DFT results

formula, symmetry, functional, remark, result
AgGaSiO5, P2, DFT (r2SCAN), the magnetic order is undecided, largest atomic moment 0.56 μB; magnetisation 0.03 T
Sn5Si, #1, DFT (r2SCAN), -, volume 32.7 Å³/atom
SeIBr, #33, r2SCAN+D4, -, density 4.29 g/cm³; energy above competing phases 58 meV/atom
Li3Ni2RuO6, #5, r2SCAN+U, -, shear modulus 83 GPa; Young's modulus 207 GPa
CrRu3O8, #65, DFT (r2SCAN), -, density 6.49 g/cm³; energy above competing phases 1 meV/atom; cohesive energy 5.19 eV/atom; states at Fermi level 0.25 per eV per atom
Y3TcO7, #20, DFT (r2SCAN), -, shear modulus 76 GPa; Young's modulus 197 GPa
Li4Ni2Fe3CrO10, #2, r2SCAN+U, -, bulk modulus 155 GPa
BiFeInTe4, #7, r2SCAN+rVV10, -, largest atomic moment 3.13 μB; magnetisation 0.00 T; lead of parallel spins over the best other order -265 meV per magnetic atom
ZrAg3Si, #12, DFT (r2SCAN), -, volume 17.5 Å³/atom
V2OCl4, #2, r2SCAN+U+rVV10, -, formation energy -1.69 eV/atom
Ag2RhSiSe5, #2, r2SCAN+rVV10, the magnetic order is undecided, net magnetic moment 0.01 μB/atom
Zr5O3, C2/c, DFT (r2SCAN), -, volume 15.3 Å³/atom